Compound	Space group	Case	Method	Remark	Formation energy [eV per atom]
Sc2AsO	R-3m	-	GGA-PBEsol	-	-2.03
RbNaPb2SbAs	Cm	-	GGA-PBEsol	-	-0.24
ordered Rb₀.₂₅K₀.₇₅Na₀.₅Li₀.₅Te	Fmm2, orthorhombic	-	SCAN	doubtful: it includes the strain energy of another functional's geometry	-1.18
Pb₇MgS₈	C2/m, monoclinic	-	PET-OMAD-S (machine-learned potential)	-	-0.65
WSeTe	Pmmn, orthorhombic	atomically thin sheet, 1-layer	rVV10	-	-0.10
AlGa₅PNAs₄	Cm, monoclinic	-	HSE06	doubtful: it includes the strain energy of another functional's geometry	-0.38
W₄V₃Hf₂	Immm, orthorhombic	-	PET-MAD-S 1.6 (machine-learned potential)	-	-0.03
HfTiIr2Ni4Ge4	I4mm	-	r²SCAN	-	-0.37
PbIn₂F₄	I4/mmm, tetragonal	atomically thin sheet, 1-layer	rVV10	-	-2.06
Rh₂₀CrV₃	Fmm2, orthorhombic	-	HSE06	-	-0.18
Al₃In₂RhY₃	P6̄2m, hexagonal	-	r2SCAN+SOC	-	-0.76
TiZr₂Si₂	P4/mbm, tetragonal	-	PET-OMAD-S (machine-learned potential)	-	-0.93
SnIrSe	P2₁/c, monoclinic	-	PET-MAD-S 1.6 (machine-learned potential)	-	-0.42
PbAu₂Y₂	P4₂/mnm, tetragonal	-	r²SCAN	-	-0.90
Al₃Ru₄Mo	I4/mmm, tetragonal	-	r²SCAN	-	-0.64
ScYO₃	Pnma, orthorhombic	-	HSE06	-	-3.72